DFT results

r²SCAN+rVV10 on rev-vdW-DF2 geometries gives an ordered monolayer of the phosphonic acid C11H25O3P (R-PO(OH)2 → RPO3H* + ½ H2, R = undecyl) on clean ruthenium (0001) surface (3.97 molecules per nm², 1 per cell) (remark: not checked against measurements) a monolayer formation energy per molecule from the uncoated substrate and the vapor (negative values favorable) of -3.18 eV and a substrate work function before coating of 5.17 eV.
transition-state theory on optB88-vdW//r²SCAN+rVV10 gives the reaction O-H* + Si2Cl6 → O-SiCl3* + SiHCl3 on methylated amorphous SiO2 (a model of SiOCH), with 2.8 Si-CH3 and 1.4 OH per nm² (1.45 nm² cell, gas at 10 Pa) (remark: r2SCAN+rVV10 missed its lab check on sticking probabilities; one patch of a glass that a learned potential made; the slab may have a lower form; with estimated vibrations) a log10(r_net / s⁻¹) per site at 150 °C, competing reactions neglected of -11.7, a log10(r_net / s⁻¹) per site at 250 °C, competing reactions neglected of -9.9, a log10(r_net / s⁻¹) per site at 350 °C, competing reactions neglected of -8.6 and a log10(r_net / s⁻¹) per site at 450 °C, competing reactions neglected of -7.6.
RPBE//rev-vdW-DF2 predicts that the reaction Cu(hfac)* + O* → Cu(CF3C(O)CC(CF3)O)* + OH* on Cu(111) (hfac: hexafluoroacetylacetonate) (remark: this method puts whole depositions too far uphill) has a reaction energy E_rxn, non-interacting separate adsorbates of 1.03 eV.
rev-vdW-DF2 gives free-standing monolayer MoS2 (2H) under 4% biaxial tension (remark: such values missed their lab check) a valence-band-maximum energy with respect to the vacuum level of -5.94 eV.
r2SCAN predicts that an O atom (bonded to 4 In; 2.87 Å from the defect) at an O vacancy holding one H (charge -1; as H on metal; the missing O was bonded to 3 In; nearest metals In at 2.1 Å, In at 2.2 Å, In at 2.3 Å, In at 2.6 Å and In at 3.6 Å) in amorphous mixed oxide of indium, gallium and zinc in the atomic proportions 10:1:1 (remark: such values missed their lab check; a learned potential made the glass; it may ionize in a larger cell; metals trap two of the electrons, and in HSE06 such forms are almost never as stable as charge +1) has a ¹⁷O C_Q of 1.52 MHz and an asymmetry parameter of the nuclear quadrupole interaction of 0.40.
HSE06 on r²SCAN geometries predicts that a Zn atom (bonded to 4 O at 1.93 to 2.11 Å) in amorphous mixed oxide of indium, gallium and zinc in the atomic proportions 5:1:6 (defect-free, quenched sample 2) (remark: such values missed their lab check; a learned potential made the glass) has a ⁶⁷Zn NMR quadrupolar coupling parameter C_Q of -22.5 MHz.
r²SCAN+rVV10 predicts that Ti-doped monoclinic Hf0.5Zr0.5O2 (P21/c) with 6.25% of cation sites substituted (clamped to the polar phase's (001) plane at -2% biaxial strain, in its own lowest orientation, one quasi-random Hf15Zr15Ti2O64 cell) (remark: not checked against measurements) has a relative energy with respect to the ferroelectric Pca2_1 film of -35.7 meV per formula unit.
ωB97M-V//ωB97X-D3(BJ) predicts that the gas-phase dissociative electron attachment e⁻ + InMe(OH) → In(OH) + CH3⁻ (remark: not checked against measurements) has a 0 K thermochemical threshold energy of 0.61 eV.
PBEsol gives polar Pca2₁ Hf0.5Zr0.5O2 containing Sc on 6.25% of cation sites together with compensating O-site vacancies on 1.56% of O sites ((001) film at -2% biaxial strain, one quasi-random Hf15Zr15Sc2O63 cell, uniform polarization reversal through the tetragonal structure) (remark: not checked against measurements) an energy barrier for polarization reversal of 44.4 meV per formula unit, an energy difference between the reversed and initial states at fixed dopant positions of 6.1 meV per formula unit and a half of the polarisation reversal 2P_s along the c-axis of 56.3 μC cm⁻².
r²SCAN+rVV10 predicts that the ligand transfer O* + CCl4 → O-CCl3* + Cl*, which hands Cl to a top Ti atom (originally bonded to 5 O) on adsorbate-free rutile-type TiO2(110) (1.15 nm² cell) (remark: sensitive to the slab's thickness; the saddle may be that of another motion) has a ZPE correction to Ea (from the adsorbed state) of -0.01 eV and a difference in zero-point vibrational energy between the transition state and the separated reactants of 0.01 eV.
r2SCAN gives Al-substituted Si3Ge (P-4m2, 12.5% of the Ge sublattice, dopant concentration 1.5×10²¹ cm⁻³) (ordered alloy, periodic array of neutral dopants, at the undoped r2SCAN lattice, no spin-orbit coupling) (remark: the same calculation in HSE06 missed its lab check) a rigid-band c-axis hole optical mass of the dopant-free host at the same carrier concentration of 0.374 m_e and a rigid-band basal-plane (⊥ c) hole optical mass of the dopant-free host at the same carrier concentration of 0.373 m_e.
r²SCAN+rVV10 predicts that NaCl-type MgO with 2 Be substituted for Mg per 16 formula units (one quasi-random cell, (111) film clamped to the lattice of VN, space group P1, pseudocubic axes a ≤ b ≤ c) (remark: not checked against measurements) has a lattice parameter a of 4.123 Å, a lattice constant b of 4.123 Å, a c of 4.131 Å, a V_cell/Z of 17.55 Å^3 and a largest deviation of α, β or γ from 90° of 0.9 °.
HSE06 ΔSCF on r²SCAN geometries predicts that an O atom (neighbours Ga at 1.86 Å (which has 5 O), Zn at 1.87 Å (4 O), In at 2.05 Å (5 O); 2.51 Å from the defect) at an O vacancy (charge +2; the missing O was bonded to 2 In and 2 Zn; nearest metals Zn at 2.2 Å, Zn at 2.4 Å, In at 2.5 Å, In at 2.7 Å and Ga at 2.9 Å) in amorphous mixed oxide of indium, gallium and zinc in the atomic proportions 2:1:1 (remark: not checked against measurements; a learned potential made the glass; includes a lasting rearrangement of the glass; without the cell's charged background, about 0.2 eV higher per unit of positive charge) has a XPS chemical shift ΔEb of the O 1s level relative to its mean in the defect-free film of 0.12 eV.
r²SCAN-D4//ωB97X-D3(BJ) predicts that the gas-phase dissociative electron attachment e⁻ + CH2FO → HCHO + F⁻ (parent molecule: fluoromethoxy radical) (remark: not checked against measurements) has a 0 K thermochemical threshold energy of -1.13 eV.
harmonic transition-state theory on optB88-vdW//rev-vdW-DF2 predicts that the reaction MoH(NH3)Cp2* → MoHCp2* + NH3* on Mo/N-terminated β-Mo2N(001) (remark: the same calculation in rev-vdW-DF2 missed its lab check on barriers; the program warned about an electronic state) has a base-10 logarithm of the per-site reverse rate constant in s⁻¹ at 300 °C and unit coverages of 2.8.
B2GP-PLYP-D3(BJ)//ωB97X-D3(BJ) predicts that the gas-phase dissociative ionization e⁻ + MoF(OH) → Mo(OH)⁺ + F + 2 e⁻ (remark: not checked against measurements) has a 0 K thermochemical threshold energy of 12.89 eV.
r²SCAN with spin–orbit coupling predicts that B2 YIn [Pm-3m] (r2SCAN structure) has a ballistic-limit conductance per cross-sectional area, current crossing the (001) plane of 0.323 ×10¹⁵ S/m², a ballistic-limit conductance per cross-sectional area, current crossing the (110) plane of 0.336 ×10¹⁵ S/m² and a ballistic-limit conductance per cross-sectional area, current crossing the (111) plane of 0.333 ×10¹⁵ S/m².
rev-vdW-DF2 predicts that N in place of one Ta atom 0.9 Å below the N-terminated ε-TaN(10-11) surface (N relaxes off the site) (remark: metastable, as a structure with a displaced host atom lies over 1 eV lower) has a height of the nitrogen atom over the uppermost atoms of the pristine surface of -0.37 Å, a N displacement from the ideal lattice site of 1.90 Å, a d(N–nearest N) of 1.47 Å, a Bader effective charge of N of -0.81 e and a largest atomic displacement in the host lattice of 1.17 Å.
ωB97M-V//ωB97X-D3(BJ) predicts that the gas-phase dissociation ScCl2(NHMe)⁺ → ScCl(NHMe) + Cl⁺ (remark: not checked against measurements) has a ΔE of dissociation at 0 K of 9.67 eV.
LDA predicts that polar Pca2₁ HfO2 containing Sr on 3.12% of cation sites together with compensating O-site vacancies on 1.56% of O sites ((001) film at -2% biaxial strain, one quasi-random Hf31SrO63 cell, single domain, axis 1 the long one and 3 along the polarization as counted from fluorite) (remark: not checked against measurements) has a stiffness matrix element C11 of 462 GPa, a stiffness matrix element C22 of 393 GPa, a stiffness matrix element C33 of 416 GPa, a stiffness matrix element C23 of 149 GPa, a stiffness matrix element C13 of 154 GPa and a stiffness matrix element C12 of 206 GPa.
ωB97M-V/SMD//B3LYP-D4 gives the aqueous cleavage of the Si-As bond of Si(OH)3-AsH2 (a cluster model of arsenic-doped silicon) by OH⁻ (3 further explicit waters, etchant at 1 mol/L, associative path) (remark: this method missed its lab check) a Gibbs free energy of association of the separated reactants into the reactant complex at 25 °C of -12.9 kJ mol⁻¹, a free energy of TS1 (Si–O formation with H transfer) relative to the isolated reactants at 25 °C of 42.0 kJ mol⁻¹, a Gibbs energy change from the separated reactants to the first intermediate (adduct) at 25 °C of 2.5 kJ mol⁻¹, a relative free energy of the bond-cleaved second intermediate bearing a new group on its center (25 °C, sum of isolated reactants set to zero) of -44.8 kJ mol⁻¹, a Gibbs free energy change at 25 °C from the isolated reactants to the third transition state (transfer of hydrogen) of -26.4 kJ mol⁻¹ and a product-complex free energy at 25 °C, referenced to the free reactants of -87.9 kJ mol⁻¹.
rev-vdW-DF2 gives subsurface interstitial N under the Si-terminated MnP-type RhSi(011) surface (axes b < a < c, 1.3 N atoms/nm², most stable site up to 2.15 Å deep) (remark: this method missed its lab check on pure metals) an E_abs(N) vs. NH3(g) − 3/2 H2(g) (exothermic if < 0) of 2.52 eV and an E − E(N on surface) of 1.04 eV.
PBE0-D3(BJ) on r²SCAN+rVV10 geometries predicts that one Xe atom in porous OSG (SiCOH) with CH3/Si = 2/3 (Si27C18O45H54 cell) (at one cell's bottleneck, centred 2.45 Å from the nearest atom of the undisturbed glass, closest contact Xe to H 2.88 Å) (remark: not checked against measurements; the glass is a bond-switching model; the top is approximate, as no saddle converged) has an ETS − E_gas for permeation (TS: highest point of the easiest path through the glass, gas: free-gas reference state) of -0.12 eV and a migration barrier from the lowest-energy site to the highest saddle point on the most favorable path through the glass of 0.24 eV.
r²SCAN+rVV10 gives AlCl3 on fluorinated wurtzite ZnO(10-10) with 11.9 F/nm² (coverage 0.75 per nm², intact) (remark: the surface is metastable, as it has a lower form; at best metastable, as a reacted form is lower in r2SCAN+rVV10; a bond of the surface opens) a shortest Cl-Zn bond length between adsorbate and surface of 2.45 Å, a shortest Al-O bond length between adsorbate and surface of 1.74 Å and a maximum adsorption-induced Al–Cl bond length change of 0.188 Å.
ωB97M-V//ωB97X-D3(BJ) gives gaseous Ni(CNMe)⁺ (cation of: (methyl isocyanide)nickel) a ground-state multiplicity of 2.
r²SCAN with semicore states predicts that an O atom (bonded to 3 In and 1 Ga at 1.85 to 2.31 Å) in amorphous mixed oxide of indium, gallium and zinc in the atomic proportions 2:3:1 (defect-free, quenched sample 1) (remark: such values missed their lab check; a learned potential made the glass) has a ¹⁷O C_Q of 2.68 MHz.
RPBE at r²SCAN's lattice gives a defect pair of an Al atom occupying a Hf lattice site and H at an interstitial site in HfZrO4 (hafnium zirconate) [Pc, monoclinic] (polar orthorhombic phase, Hf and Zr in alternate (001) planes, charge -2, C1 symmetry, local vibrational mode: the highest of 3) a harmonic vibrational frequency (96-site supercell, single k-point) of 1529 cm⁻¹.
binary-encounter-Bethe (BEB) theory on Hartree-Fock orbitals with an ωB97M-V threshold gives gaseous MoO2I2 (name: diiododioxomolybdenum) (remark: not checked against measurements; Hartree-Fock's electronic state may differ from DFT's) an electron collisional ionisation rate coefficient in a Maxwellian plasma with kT_e = 2 eV of 4.3e-16 m³/s, an electron collisional ionisation rate coefficient in a Maxwellian plasma with kT_e = 3 eV of 3.6e-15 m³/s, an electron collisional ionisation rate coefficient in a Maxwellian plasma with kT_e = 5 eV of 2.3e-14 m³/s and an electron collisional ionisation rate coefficient in a Maxwellian plasma with kT_e = 10 eV of 1.1e-13 m³/s.
r2SCAN gives an O atom (bonded to 3 In and 1 Zn; 3.40 Å from the defect) at interstitial H (charge +1; as a hydroxyl; nearest metals In at 2.6 Å, In at 2.7 Å, In at 2.8 Å, Ga at 2.8 Å and In at 2.9 Å) in amorphous mixed oxide of indium, gallium and zinc in the atomic proportions 3:1:2 (remark: not checked against measurements; a learned potential made the glass; without the cell's charged background, about 0.2 eV higher per unit of positive charge; with the core hole its sign may differ) an initial-state oxygen 1s core-electron binding energy minus its mean value in the film without defects of 0.06 eV and an initial-state O 1s core-level binding energy shift relative to the same atom in the defect-free structure of 0.29 eV.
harmonic transition-state theory on r²SCAN+rVV10//rev-vdW-DF2 predicts that RhH(PF3)4(a) → RhH(PF3)3(a) + PF3(a) on the rhodium (111) surface (remark: the same calculation in rev-vdW-DF2 missed its lab check on barriers; no saddle was found on the path; the slab's lower magnetic state isn't used) has a base-10 logarithm of the per-site reverse rate constant in s⁻¹ at 300 °C and unit coverages of -8.5 and a log₁₀ of the surface reaction probability per collision from the gas phase at 300 °C of 0.0.
B3LYP-D4/C-PCM gives Si-Si scission by H2O(l) (Si model cluster: SiH2(OH)-SiH2OH) (3 further explicit waters, in pure water, associative path) (remark: this method missed its lab check) a ΔG at 25 °C from the lower to the upper of the two points defining the ωB97M-V barrier of 112.3 kJ mol⁻¹.
ωB97M-V//ωB97X-D3(BJ) gives gaseous AlH3(NCMe) (name: (acetonitrile)trihydridoaluminium) a N 2p character of the added electron's orbital in the geometry-optimised anion of 36 %, a C 2p character of the added electron's orbital in the geometry-optimised anion of 35 %, a C 2s character of the added electron's orbital in the geometry-optimised anion of 11 %, a H 1s character of the added electron's orbital in the geometry-optimised anion of 8 %, a fraction of the relaxed anion's excess-electron orbital outside the occupied free-atom shells of 9 % and a r_rms (added-electron orbital, anion at its optimized geometry) of 1.8 Å.